At the r2SCAN level, Sr4TaNb3O14 (space group Amm2, orthorhombic) (remark: doubtful) shows a hole effective mass (harmonic mean over directions) of 3.035 m_e.

At the PBEsol+D3 level, Cd3HgZnS5 (space group R3m, rhombohedral) shows a hole effective mass (harmonic mean over directions) of 0.272 m_e.